Computed values

DFT-HSE06 gives the (001) surface plane of SnMg2SiP4 in #82 (a half-occupied layer of P termination above MgSn, from the bulk band edges) an electron affinity χ of 3.7 eV.
DFT-HSE06 predicts that the (100) surface of Y3Ti4O12 in Pnma (ending in 2 O over Y and O, from the bulk band edges) has an electron affinity χ of 2.5 eV.
r2SCAN+rVV10 gives the (100) surface plane of Fe4Ba5S11 in #31 (S termination above Ba and BaS, from the bulk band edges) an electron affinity χ of 3.6 eV.
DFT-HSE06 gives the (100) surface plane of ZnCd3O4 in #31 (CdZnO2 termination above O, from the bulk band edges) an electron affinity χ of 5.6 eV.
DFT-HSE06 gives the (11-1) surface of C14H26Cu2N4O10 in P-1 (ending in H (out of HO) over O (out of HO) and H2O, from the bulk band edges) an electron affinity χ of 2.9 eV.
r2SCAN+rVV10 predicts that the (001) surface plane of Cd3Mg2Se5 in #119 (a half-occupied layer of Cd termination above Se, Mg, Se, Cd, Se and Cd, from the bulk band edges) has an electron affinity χ of 4.2 eV.
DFT-r2SCAN gives the (010) surface plane of lithium perrhenate (LiReO4) in #2 (O termination above LiReO (out of Li2ReO2), a half-occupied layer of O and LiO4, from the bulk band edges) an electron affinity χ of 3.7 eV.
r2SCAN+U gives the (11-20) surface of Sr6YFe(BO3)6 in R-3 (ending in SrO over Sr, from the bulk band edges) an electron affinity χ of 1.4 eV.
DFT-r2SCAN predicts that the (11-20) surface plane of nowackiite (Zn3Cu6As4S12) (As termination above S and ZnS, from the bulk band edges) has an electron affinity χ of 4.1 eV.
DFT-HSE06 predicts that the (010) surface plane of Ta2MgS4 in #44 (2 S termination above 2 Ta, from the bulk band edges) has an electron affinity χ of 5.2 eV.
DFT-r2SCAN predicts that the (010) surface plane of MnZn4S5 in #8 (MnZn4S5 termination above MnZn4S5, from the bulk band edges) has an electron affinity χ of 3.5 eV.
DFT-HSE06 gives the (001) surface of tetragonal CsAuI3 perovskite in I4/mmm (ending in half a plane of Cs over I, from the bulk band edges) an electron affinity χ of 4.3 eV.
DFT-r2SCAN predicts that the (111) surface of Bi2Pt2O7 in Fd-3m (ending in 3 O over BiPt3, from the bulk band edges) has an electron affinity χ of 3.8 eV.
DFT-HSE06 predicts that the (111) surface plane of W2SrO6 in #12 (2 O termination above W, from the bulk band edges) has an electron affinity χ of 3.1 eV.
As measured, SiC (4H, P63mc) has an electron affinity of 3.1 eV. DFT-HSE06 predicts that the (11-20) surface of 15R-SiC in R3m (ending in SiC over SiC, from the bulk band edges) has an electron affinity χ of 3.6 eV.
DFT-HSE06 gives the (001) surface plane of Hf3Cu2Tl2Se8 in #12 (Se termination above Hf and Se, from the bulk band edges) an electron affinity χ of 4.4 eV.
DFT-r2SCAN predicts that the (10-10) surface plane of Mo2ZnBaO8 in #164 (O (out of MoO2) termination above MoO (out of MoO2) and 2 O, from the bulk band edges) has an electron affinity χ of 4.4 eV.
DFT-HSE06 gives the (001) surface plane of Y13Gd3O24 in #5 (YO2 termination above Y2O, from the bulk band edges) an electron affinity χ of 0.4 eV.
r2SCAN+U+rVV10 gives the (011) surface plane of MnSb2F12 in #2 (F termination above F and F, from the bulk band edges) an electron affinity χ of 5.9 eV.
DFT-HSE06 gives the (010) surface plane of triclinic CaGe2O5 (O termination above CaGeO, from the bulk band edges) an electron affinity χ of 3.2 eV.
DFT-r2SCAN gives the (001) surface plane of barium orthogermanate (Ba2GeO4) in #14 (Ba termination above O, from the bulk band edges) an electron affinity χ of -0.5 eV.
r2SCAN+U+rVV10 predicts that the (010) surface plane of Bi2CoO7S in #57 (a half-occupied layer of O termination above Co, from the bulk band edges) has an electron affinity χ of 3.8 eV.
DFT-HSE06 gives the (001) surface plane of tetragonal strontium magnesium molybdate (MgMoO4 termination above Sr2O2, from the bulk band edges) an electron affinity χ of 3.5 eV.
DFT-r2SCAN predicts that the (001) surface plane of monoclinic ruthenium tetraphosphide (2 P termination above P, from the bulk band edges) has an electron affinity χ of 4.7 eV.
DFT-HSE06 gives the (11-1) surface of CuAlSeS in Cc (ending in Cu over S, from the bulk band edges) an electron affinity χ of 3.3 eV.
DFT-r2SCAN gives the (001) surface plane of AgCaF3 in #62 (2 F termination above F, from the bulk band edges) an electron affinity χ of 3.5 eV.
r2SCAN+U predicts that the (10-14) surface plane of MnCoO3 in #148 (O termination above 2 O, from the bulk band edges) has an electron affinity χ of 5.3 eV.
DFT-HSE06 predicts that the (101) surface of NaTbP2S6 in P-1 (ending in 2 S over S, from the bulk band edges) (remark: 4f levels left out) has an electron affinity χ of 3.1 eV.
DFT-r2SCAN predicts that the (100) surface plane of MnCuLaSe3 in #11 (Se termination above Mn, Se and La, from the bulk band edges) has an electron affinity χ of 4.6 eV.
r2SCAN+U predicts that the (11-1) surface of Ni3Mo2O8(TeO3) in C2/m (ending in O over O and O, from the bulk band edges) has an electron affinity χ of 4.4 eV.
r2SCAN+U+rVV10 gives the (20-1) surface plane of lindbergite (MnC2O4·2H2O) (2 H termination above O, from the bulk band edges) an electron affinity χ of 2.5 eV.
DFT-HSE06 predicts that the (101) surface plane of BeMgTe2 in #122 (a half-occupied layer of Te termination above Mg, from the bulk band edges) has an electron affinity χ of 3.6 eV.